Simulation summary

* SiH2I2 adsorbed on the hydroxylated α-Al2O3 (0001) surface (15.3 bridging OH nm⁻²), coverage 0.73 per nm², intact: r²SCAN+rVV10 (remark: not checked against measurements) energy of adsorption, negative when adsorption is favorable -0.75 eV
* cyclo[CH(SiCl2)CHCHCHCH](a) → cyclo[CH(SiCl)CHCHCHCH](a) + Cl(a) step on a Mo3Si(110) slab with Si termination: rev-vdW-DF2 (remark: this method missed its lab check) forward barrier Ea,fwd, referenced to the adsorbed reactant 0.49 eV
* aqueous [Bi(SO4)(H2O)6]⁺, capped trigonal prismatic, singlet, ligand bound by 1 sulfuryl O; ligand, in any protonation state: sulfate: ωB97M-V/SMD//B3LYP-D4 with no outer waters IAO partial charge of Bi 1.85 e, intrinsic atomic orbital (IAO) charge of the SO4 ligand -1.54 e, mean q_IAO per H₂O ligand 0.12 e, partial charge on the most positive H atom from intrinsic atomic orbital analysis 0.435 e
* rutile-phase TiO2, (100) film at +2% biaxial strain, space group Pnn2, the ideal rutile cell's axes: PBEsol on r²SCAN+rVV10 geometries (remark: this method missed its lab check) clamped-ion permittivity ε∞,a 7.30, high-frequency dielectric constant along b 7.63, optical permittivity ε∞ along c 8.66